Simulation summary

Within r2SCAN meta-GGA, As4CdGe2Zn (001) (I-4, #82) (terminated by a half-occupied layer of As over CdGe, from the bulk band edges) is found to have an electron affinity (EA) of 4.76 eV.
Within r2SCAN meta-GGA, BaF4Pd (112) (I4/mcm, #140) (terminated by F over 2 F, from the bulk band edges) is found to have an electron affinity (EA) of 4.15 eV.
Pt2Se6Sn (20-1) (C2/m, #12) (terminated by Se over 2 Se, from the bulk band edges) was studied in r²SCAN+rVV10, where its electron affinity (EA) equals 4.78 eV.
Within HSE06 hybrid DFT, the (001) surface plane of In2S3 (indium sulphide) (I41/amd, #141) (terminated by 2 S over 2 In, 2 S and In, from the bulk band edges) is found to have an electron affinity (EA) of 4.82 eV.
Within r²SCAN+rVV10, HgTe4Zn3 (100) (Pmn21, #31) (terminated by HgZnTe2 over Te, from the bulk band edges) is found to have an electron affinity (EA) of 3.98 eV.
Ag2CdSSnTe3 (010) (Cm, #8) (terminated by CdSnTeS over Ag, from the bulk band edges) was studied in HSE06 hybrid DFT, where its electron affinity (EA) equals 4.68 eV.
AgGa4InTe8 (001) (C2, #5) (terminated by a half-occupied layer of Te over Ga, Te and Te, from the bulk band edges) was studied in HSE06 hybrid DFT, where its electron affinity (EA) equals 4.14 eV.
The (01-12) surface plane of K4CdCl6 (tetrapotassium cadmium hexachloride) (R-3c, #167) (terminated by a half-occupied layer of K over Cl, from the bulk band edges) was studied in r²SCAN+rVV10, where its electron affinity (EA) equals 0.88 eV.
Within HSE06 hybrid DFT, the (10-1) surface plane of Sc2S3 (discandium trisulfide) (C2/m, #12) (terminated by Sc2S3 over Sc2S3, from the bulk band edges) is found to have an electron affinity (EA) of 4.18 eV.
Within HSE06 hybrid DFT, the (10-1) surface of BaAuScTe3 (P21/m) (ending in Ba over Te, from the bulk band edges) is found to have an electron affinity (EA) of 2.15 eV.
Within HSE06 hybrid DFT, zinc orthosilicate-III (011) (Pnma, #62) (terminated by O over Zn, O and ZnO, from the bulk band edges) is found to have an electron affinity (EA) of 3.68 eV.
Within r2SCAN meta-GGA, the (100) surface plane of KPO2F2 (potassium difluorophosphate) (Pnma, #62) (terminated by a half-occupied layer of F over K, from the bulk band edges) is found to have an electron affinity (EA) of 1.16 eV.
Within r2SCAN meta-GGA, β-lithium beryllium silicate (011) (terminated by a half-occupied layer of Li over LiO, from the bulk band edges) is found to have an electron affinity (EA) of -0.41 eV.
Within HSE06 hybrid DFT, the (010) surface of TbNbO4 (C2/c) (ending in 2 O over Tb, from the bulk band edges) (remark: 4f levels left out) is found to have an electron affinity (EA) of 3.15 eV.
As4HgMgSn2 (110) (I-4, #82) (terminated by MgSnAs2 over HgSnAs2, from the bulk band edges) was studied in r²SCAN+rVV10, where its electron affinity (EA) equals 4.85 eV.
C12H10MgO5S (021) (C2/c, #15) (terminated by 2 H over a half-occupied layer of H2O2 and C2HO, from the bulk band edges) was studied in HSE06 hybrid DFT, where its electron affinity (EA) equals 2.12 eV.
Co5Sb5V4 (312) (I-4, #82) (terminated by Co over CoSb, from the bulk band edges) was studied in r2SCAN meta-GGA, where its electron affinity (EA) equals 4.01 eV.
Within HSE06 hybrid DFT, the (102) surface of KSn2Cl5 (I4/mcm) (ending in Sn over Cl, from the bulk band edges) is found to have an electron affinity (EA) of 2.87 eV.
Within HSE06 hybrid DFT, LaO6Y3 (001) (C2, #5) (terminated by YO3 over 2 Y, from the bulk band edges) is found to have an electron affinity (EA) of 0.52 eV.
The (110) surface of Ca2Al2O5 (Ima2) (ending in half a plane of Al over CaO, from the bulk band edges) was studied in r2SCAN meta-GGA, where its electron affinity (EA) equals -0.19 eV.
The (110) surface of Ag2Sn3Se4 (C2/m) (ending in half a plane of Sn over Se, from the bulk band edges) was studied in r²SCAN+rVV10, where its electron affinity (EA) equals 4.59 eV.
Ba2O7Si2Zn (010) (C2/c, #15) (terminated by 2 Ba over 2 O, from the bulk band edges) was studied in r2SCAN meta-GGA, where its electron affinity (EA) equals -0.86 eV.
Mo3S8W (0001) (P-6m2, #187) (terminated by S over Mo, S, S, Mo, S, S and W, from the bulk band edges) was studied in r²SCAN+rVV10, where its electron affinity (EA) equals 4.43 eV.
AsBiNiO5 (12-1) (P-1, #2) (terminated by O (out of 3 O) over Ni, BiO, As, O, 2 O (out of 3 O) and 3 O, from the bulk band edges) was studied in r²SCAN+U, where its electron affinity (EA) equals 2.57 eV.